Calculated properties

Q: What does HISS give for monoclinic ordered PbSnSe0.5Te1.5 (space group C2/m)?
A: The calculated E_gap is 0.65 eV.

Task: estimate the HISS result for orthorhombic Fe2Co3Si3 (space group Amm2).
Answer: calculated E_gap 0.00 eV

Q: What does GW (G0W0 from HSE06) give for tetragonal KMnCl3 (space group P4/mbm) (remark: not the ground state)?
A: The calculated E_gap is 5.16 eV.

Q: What does PBEsol give for CaRh2GaSi (space group P4/nmm)?
A: The calculated E_gap is 0.00 eV.

Q: What does MS-B86bl give for a (0001)-oriented slab of Sc4Ir2Si (thickness ≈ 15 Å, indices referred to the ordered cell)?
A: The calculated E_gap is 0.00 eV.

Q: What does r²SCAN+SOC give for NbPt2 (space group Immm)?
A: The calculated E_gap is 0.00 eV.

Task: estimate the LDA result for a (001)-oriented slab of MnGaSn (slab thickness of about 12 Å).
Answer: calculated E_gap 0.00 eV

Task: estimate the DSH result for monoclinic ordered Mg0.5Cd0.5S (space group Cm).
Answer: calculated E_gap 3.78 eV

Q: What does PBEsol+D3(BJ) give for a (100)-oriented slab of Mg3Si2 (about 8 Å thick, with lithium in place of the outermost magnesium)?
A: The calculated E_gap is 0.00 eV.

Task: estimate the HSE06 result for the (101) surface of tetragonal Ti4CoGe3 (space group I4/mcm) (4.4 Å thick layer).
Answer: calculated E_gap 0.00 eV

Task: estimate the HSEsol result for the (001) surface of Sr2Rh3Sb4 (space group Fmmm) (6.6 Å film).
Answer: calculated E_gap 0.00 eV

Task: estimate the HSE06 result for the (110) surface of tetragonal Au4Ag4Sn (space group I4/mmm) (6.3 Å thick layer).
Answer: calculated E_gap 0.00 eV

Task: estimate the optB86b-vdW result for monoclinic ordered BaGaSn0.5Ge0.5Sb3 (space group Pm).
Answer: calculated E_gap 0.00 eV

Task: estimate the HSE12s result for orthorhombic VPd6Cu5 (space group Cmmm).
Answer: calculated E_gap 0.00 eV

Q: What does HSE06 give for a (100)-oriented slab of HfTaSi (thickness: approx. 11 Å, indexing: ordered cell, substitution: Zr for outermost Ta)?
A: The calculated E_gap is 0.00 eV.

Task: estimate the HSEsol result for the (100) surface of orthorhombic Au3Al2 (space group Pnma) (11.9 Å thick layer).
Answer: calculated E_gap 0.00 eV

Q: What does N12 give for orthorhombic ScNb2B4 (space group Immm)?
A: The calculated E_gap is 0.00 eV.

Q: What does SCAN+rVV10 give for the (10-10) surface of trigonal La3ZnIn2 (space group P-3m1) (14.1 Å thick layer)?
A: The calculated E_gap is 0.00 eV.

Q: What does HSEsol give for a 2D form of monoclinic ordered W0.2Mo0.8Se2 (space group Cm) (1-layer-thick film)?
A: The calculated E_gap is 1.92 eV.
In the lab, bulk W0.2Mo0.8Se2 (alloy, P63/mmc) shows a smallest direct gap of 1.55 eV (single crystal, 300 K, A exciton transition energy, exciton binding not added, piezoreflectance).

Task: estimate the BEEF-vdW result for the (100) surface of orthorhombic Nb3N (space group Pnma) (13.7 Å thick layer).
Answer: calculated E_gap 0.00 eV

Task: estimate the HSEsol result for monoclinic Zr6Al2GaN3 (space group C2/m).
Answer: calculated E_gap 0.00 eV

Q: What does HSE06+D3 give for a 2D form of monoclinic ordered Hf0.8Ti0.2S0.2Se1.8 (space group Cm) (2L)?
A: The calculated E_gap is 0.96 eV.

Task: estimate the HSE06 result for the (010) surface of orthorhombic MgNiSi (space group Pnma) (5.9 Å thick layer).
Answer: calculated E_gap 0.00 eV

Task: estimate the HSE12 result for the (110) surface of tetragonal YNb2Ru3 (space group P4/mmm) (6.7 Å thick layer).
Answer: calculated E_gap 0.00 eV

Task: estimate the PBEsol result for rhombohedral MgPt3Ga3 (space group R-3).
Answer: calculated E_gap 0.00 eV

Q: What does HSE06 give for the (110) surface of cubic Ba2LaRhO6 (space group Fm-3m) (12.0 Å thick layer)?
A: The calculated E_gap is 0.00 eV.

Task: estimate the TM result for orthorhombic Ca3InN3 (space group Cmcm).
Answer: calculated E_gap 0.16 eV

Task: estimate the LDA result for the (110) surface of HfZrAg (space group I4mm) (11.3 Å film).
Answer: calculated E_gap 0.00 eV

Q: What does HSE06 give for the (10-10) surface of trigonal Ru2IrO6 (space group P-3m1) (11.9 Å thick layer) (remark: doubtful)?
A: The calculated E_gap is 0.23 eV.

Task: estimate the PBEsol result for the (101) surface of tetragonal LaCo2As2 (space group I4/mmm) (3.7 Å thick layer).
Answer: calculated E_gap 0.00 eV

Task: estimate the HSE06 result for a (100)-oriented slab of Fe5Pt5Pd2 (thickness: approx. 12 Å, indexing: ordered cell, substitution: Mn for outermost Fe).
Answer: calculated E_gap 0.00 eV

Task: estimate the HSE06 result for FrTlCl3 (space group Fm-3m).
Answer: calculated E_gap 2.06 eV